First-principles data

## CrRh₅ (Cmmm)
PET-OMat-S (machine-learned potential) results
lowest zone-center optical phonon frequency (negative if imaginary): 126.2 cm^-1

## Sn₂PtS₃Se₃ (Cm), at 1 GPa
r2SCAN+rVV10 results
remark: without LO-TO splitting
highest optical phonon frequency at Γ: 332 cm^-1

## Sc₃HfZr₂P₆ (C2/m)
r²SCAN results
N(E) within ~0.4 eV of E_F: 0.348 states/eV per atom
maximum zone-centre phonon frequency ω_max of the modelled cell: 360.0 cm^-1
formation energy referenced to the R-3m phases of ScHfP₂ and ScZrP₂: -0.25 meV/atom

## pyrite-type PtSb₂, (001) in-plane biaxial strain of -1.5%
GGA-PBEsol results
N(E) within ~0.4 eV of E_F: 0.167 states/eV per atom
energy relative to the unstrained structure: 8.684 meV/atom
average of the two in-plane principal stresses (tension taken as positive): -4.271 GPa